First-principles data

## Ag2LuO4Sc [No. 164]
r2SCAN results
average partial charge on silver by Bader partitioning: 0.51 e
average partial charge on lutetium by Bader partitioning: 2.17 e
average partial charge on scandium by Bader partitioning: 2.11 e
average partial charge on oxygen by Bader partitioning: -1.32 e

## AuScSrTe3 [No. 62]
r2SCAN+rVV10 results
average partial charge on strontium by Bader partitioning: 1.49 e
average partial charge on gold by Bader partitioning: -0.50 e
average partial charge on scandium by Bader partitioning: 1.70 e
average partial charge on tellurium by Bader partitioning: -0.90 e

## La2Ru [Pnma]
r2SCAN results
average partial charge on lanthanum by Bader partitioning: 0.97 e
average partial charge on ruthenium by Bader partitioning: -1.94 e

## B5H2InO10 [No. 5]
r2SCAN results
average partial charge on indium by Bader partitioning: 2.09 e
average partial charge on hydrogen by Bader partitioning: 0.67 e
average partial charge on boron by Bader partitioning: 2.44 e
average partial charge on oxygen by Bader partitioning: -1.57 e

## BaPt2Ge [Pnma]
r2SCAN results
average partial charge on barium by Bader partitioning: 1.34 e
average partial charge on platinum by Bader partitioning: -0.93 e
average partial charge on germanium by Bader partitioning: 0.51 e

## AcH2O6Pu [No. 2]
r2SCAN+U results
average partial charge on actinium by Bader partitioning: 2.42 e
average partial charge on plutonium by Bader partitioning: 2.77 e
average partial charge on oxygen by Bader partitioning: -1.07 e
average partial charge on hydrogen by Bader partitioning: 0.61 e

## Fr2NbF6 [C2/m]
r2SCAN results
average partial charge on francium by Bader partitioning: 0.95 e
average partial charge on niobium by Bader partitioning: 2.70 e
average partial charge on fluorine by Bader partitioning: -0.77 e

## I3RuY3 [No. 11]
r2SCAN+rVV10 results
average partial charge on yttrium by Bader partitioning: 1.58 e
average partial charge on ruthenium by Bader partitioning: -2.42 e
average partial charge on iodine by Bader partitioning: -0.77 e